Computed values

DFT-r2SCAN run on La₇V₈O₂₄ (lanthanum vanadium oxide) (P1) finished: incompressibility = 185 GPa
DFT-r2SCAN run on Ti₃Fe₃GaGe₂ (titanium iron gallium germanide) (P-62m) finished: shear modulus G = 76 GPa, modulus of elasticity = 192 GPa
r2SCAN+U run on Fe₂W₂O₉ (iron tungsten oxide) (C2/c) finished: incompressibility = 76 GPa
DFT-r2SCAN run on V₂PdAu₂ intermetallic (C2/m), (3 1 -1) surface plane finished: surface energy = 1.48 J m⁻²
r2SCAN+U run on Fe₇V₃O₁₆ (iron vanadium oxide) (Cm) finished: incompressibility = 166 GPa
r2SCAN+U run on Zn₄MnFe₃O₈ (zinc manganese iron oxide) (P1) finished: heat of formation = -1.60 eV/atom
r2SCAN+rVV10 run on Bi₅Ga₂Ge₃ (Pm) finished: atomic volume = 30.5 Å^3/atom
DFT-r2SCAN run on VWCu2 (F-43m) finished: heat of formation = 0.45 eV/atom